First-principles data

Crystal, Symmetry, System, Theory, Length of the most stretched Ge–Ge bond at 17.5% shear strain [angstrom], Length of the most stretched Ge–Ge bond at 21% shear strain [angstrom], Length of the most stretched Ge–Ge bond at 24.5% shear strain [angstrom], Length of the most stretched Ge–Ge bond at 28% shear strain [angstrom], Length of the most stretched Ge–Ge bond at 31.5% shear strain [angstrom], Length of the most stretched Ge–Ge bond at 35% shear strain [angstrom]
Ge (germanium), Fd-3m, "ordered alloy with carbon at a site fraction x = 1/16 on the germanium sublattice, neutral Ge15C cell of symmetry F-43m, in shear on (111) along [11-2], other stresses relaxed", r2SCAN meta-GGA, 2.560, 2.586, 2.616, 2.647, 2.687, 2.719